Calculated properties

Crystal & Symmetry & Case & Method & Remark & Result \\
\hline
0.25 ML O(hcp)/Ru(0001)-(2×2) & - & surface Ru atom (bonded to 9 Ru, and to S of the adsorbate; 1.2 Å below the adsorbate-free surface's top heavy atom) beside intact adsorbed PhSH, at a coverage of 0.99/nm² & PBEsol ΔSCF on r2SCAN+rVV10 geometries & its lab check passed, but had no case like this; at best metastable, as a reacted form is lower & core-level Ru 3d5/2 binding energy (from the Fermi level, calibrated to one measured line) 279.68 eV; core-level Ru 3d5/2 binding-energy shift (relative to the substrate's own line) -0.31 eV \\
2H-WS2 & P63/mmc & O on S's site, with the pure elements as reservoirs & rev-vdW-DF2 with HSE06 band edges & not checked against measurements & formation energy with Fermi level in mid gap -1.37 eV; most stable charge with Fermi level in mid gap 0.00 e \\
wurtzite gallium(III) nitride & P63mc & W(i), N↑ − N↓ equivalent to 1 μB at q = +3 and 2 μB at q = +2, higher-lying local minimum at q = +3 & DD-r2SCAN & such values missed their lab check & vertical emission energy if radiative (electron capture at charge +3) 1.49 eV; vertical photoionization energy (electron release from charge +2) 2.82 eV; vertical emission energy if radiative (hole capture at charge +2) 0.87 eV; vertical photoionization energy (hole release from charge +3) 2.20 eV \\
the gas-phase reaction SiF2(CH3)2 → SiF2(CH2)(CH3) + H & - & - & ωB97M(2)//PBE0-D3(BJ) & not checked against measurements & reaction enthalpy at 298 K 431.5 kJ/mol \\
N_O in amorphous In-Ga-Zn-O (In:Ga:Zn = 3:1:1) & - & original O-site coordination: 1 Zn + 3 In at 2.07, 2.12, 2.16 and 2.22 Å, respectively & HISS & a learned potential made the glass; not checked against measurements, and a related check on crystals missed; one site in one model & reaction energy of filling the O vacancy (negative if favourable) (from ½N2, charge 0 when empty and -1 when filled, Fermi level at the conduction band minimum) -0.70 eV; reaction energy of filling the O vacancy (negative if favourable) (from ½N2, charge +2 when empty and -1 when filled, Fermi level at the conduction band minimum) -1.32 eV \\
additional H atom in a-WSi2 & - & one simulation box, energy maximum along the lowest-barrier percolating route, surrounded by W at 1.81, 1.82 and 1.86 Å, before zero-point correction & PBEsol on rescaled r2SCAN geometries & not checked against measurements; the chain of hops may not join up in DFT; for H in metallic glasses such barriers are mostly above the measured ones; a learned potential made the glass & activation energy of permeation (per atom, from H2 gas) 0.81 eV; activation energy of diffusion 1.00 eV \\
bare Cu(111) & - & reaction C8H17S* → C8H17* + S* at a full inhibitor layer of 1-octanethiol (bound by OctSH → C8H17S* + ½ H2; 6.1 per nm²), 1.48 nm² cell & transition-state theory on optB88-vdW//r2SCAN+rVV10 & r2SCAN+rVV10 missed its lab check on layers' densities and losses; the product can fall back, so it assumes a further step that takes 1 s; the products may lie far above their lowest places & log10 of the net rate per site in s⁻¹, ignoring competing reactions (150 °C) -15.0; log10 of the net rate per site in s⁻¹, ignoring competing reactions (250 °C) -12.2; log10 of the net rate per site in s⁻¹, ignoring competing reactions (350 °C) -10.2; log10 of the net rate per site in s⁻¹, ignoring competing reactions (450 °C) -8.8 \\
orthorhombic yttrium monosilicide & Cmcm & Si(i) & RPBE & not checked against measurements & effective formation energy (stoichiometric crystal at 300 °C) 2.93 eV \\
tetragonal (P42/nmc) ZrO2 with Lu on 18.8% of the cation sites and compensating vacancies on 4.69% of the O sites & - & stress-free, one quasi-random Zr26Lu6O61 cell & HSE06 hybrid DFT & the same calculation in r2SCAN+rVV10 missed its lab check; the tetragonal cell is distorted, and is tetragonal only on average; nearer to cubic than to tetragonal & mean static permittivity (at fixed strain) 30.8; lowest principal static permittivity (at fixed strain) 26.8; middle principal static permittivity (at fixed strain) 31.3; highest principal static permittivity (at fixed strain) 34.3 \\
an intermediate of the gas-phase protolysis MoO2Br2 + N2H4 → MoO2(NH2NH)Br + HBr & - & singlet, whose only reacting bonds are the old H-N and the new Mo-N & ωB97X-D3(BJ) & - & H-Br distance (bond that the reaction forms) 2.06 Å; H-Br Mayer bond order (bond that the reaction forms) 0.31 \\
hydroxylated monoclinic HfO2(-111), with 2.3 terminal OH and 2.3 bridging OH per nm² & - & C atom (bonded to 3 C and Ru; one of 2 alike) of intact adsorbed tricarbonyl(2,3-dimethylbutadiene)ruthenium, coverage 0.76 per nm² & HSE06 ΔSCF on r2SCAN+rVV10 geometries & not checked against measurements & core-level C 1s binding-energy shift (relative to C bonded to 3 C and Ru in gaseous Ru(dmbd)(CO)3) -0.13 eV \\
gas-phase dissociation SbH2(OEt)⁻ → SbH(OEt) + H⁻ & - & - & ωB97M-V//ωB97X-D3(BJ) & not checked against measurements & dissociation energy at 0 K 2.02 eV \\
gas-phase dissociative ionization e⁻ + Ni(CO)3(SMe2) → Ni(CO)3 + Me2S⁺ + 2 e⁻ & - & - & ωB97M-V//ωB97X-D3(BJ) & not checked against measurements & thermochemical threshold energy at 0 K 9.30 eV \\
gaseous RuO4 & - & name: ruthenium tetroxide & CCSD(T)//ωB97X-D3(BJ) & not checked against measurements; a large triples correction & vertical electron affinity 2.18 eV; anion vertical detachment energy 2.61 eV \\
β-Ga2O3 (C2/m) with 4.17% Sb occupancy of the Ga sublattice (N_Sb = 1.6×10²¹ cm⁻³) & - & charge-neutral periodic doping, site bonded to 6 oxygen atoms, cell fixed to the undoped r2SCAN lattice, dopant site symmetry m, no spin-orbit interaction & HSE06 on r2SCAN geometries & not checked against measurements; another form is close in energy, and other methods may prefer it & shift on doping of the lowest level into which the valence band edge splits -0.060 eV; spectral weight of the lowest level into which the valence band edge splits 15 %; shift on doping of the second-lowest level into which the valence band edge splits -0.013 eV; spectral weight of the second-lowest level into which the valence band edge splits 78 % \\
Si(100) (2×1) reconstructed surface with every dimer atom capped by one H & - & aniline adsorbed, simulation cell cross-section 1.18 nm² & r2SCAN+rVV10 & - & shortest distance from the molecule's C to the surface's H 2.60 Å \\